formula, symmetry, method, remark, enthalpy of formation [eV per atom]
WIrO5, Amm2, r2SCAN, -, -1.50
Ga3YLa2N6, C2, SOGGA, -, -1.02
Ir2TaScCa, I-4m2, PBEsol, -, -0.56
TiTa3C4, R-3m, r2SCAN+SOC, doubtful: it includes the strain energy of another functional's geometry, -0.84